Calculated properties

1. Ti2IrRh (space group Cmcm), (001) surface, 6.4 Å film: BEEF-vdW (remark: doubtful: it includes the strain energy of another functional's geometry) surface energy per unit area 2.15 J/m²
2. Ge5Si (010) surface (space group P2_1/m), 4.0 Å film, hydrogen-capped: HSE06 calculated bandgap 2.70 eV
3. ordered HfS0.5Te1.5 (space group C2/m), atomically thin sheet, 3 layers: LDA calculated bandgap 0.00 eV
4. SrNi2Sb2 (space group P4/nmm), neutral Sr vacancy, 30-atom cell: MS0 average DOS within approximately ±0.4 eV of the Fermi level 0.582 states/eV per atom
5. CoNi4 (100) surface (space group C2/m), 7.1 Å film: PBEsol surface energy per unit area 2.71 J/m²
6. AuAg12Sn3 (space group Amm2), neutral antisite tin on the silver sublattice (Sn_Ag) (site 1 of 7), 32-atom cell: r2SCAN average outward movement of the atoms coordinating the defect site 0.056 Å, largest host-atom relaxation distance 0.092 Å
7. Sr3ZrFe2O9 (space group P-3m1): BEEF-vdW average DOS within approximately ±0.4 eV of the Fermi level 0.275 states/eV per atom, spin polarization near E_F -20.34 %, maximum spin magnetic moment on a single atom 2.839 μ_B
8. ScCuSnSe2Te (010) surface (space group Cmcm), 13.4 Å film: r2SCAN+SOC E_vac − E_VBM 4.09 eV
9. ZnInPS (11-20) surface (space group R3m), 8.0 Å film: LDA calculated smallest valence-to-conduction band gap at the same k-point 1.596 eV
10. Ca2RhPdSn4 (space group Amm2), Cu substituting for Rh, 1 in 4: PBEsol average DOS within approximately ±0.4 eV of the Fermi level 0.374 states/eV per atom
11. Ti4TaNb3C8 (space group C2/m), neutral Nb vacancy (site 1 of 2), 48-atom cell, from the pure elements: optB88-vdW (remark: doubtful: it includes the strain energy of another functional's geometry) formation energy 5.67 eV
12. MnFe3Se4F4 (space group P3m1): rev-vdW-DF2 (remark: doubtful: the cell and its end members may not have kept one structure) alloy formation enthalpy from the P3m1 parent compounds MnSeF and FeSeF 10.71 meV atom⁻¹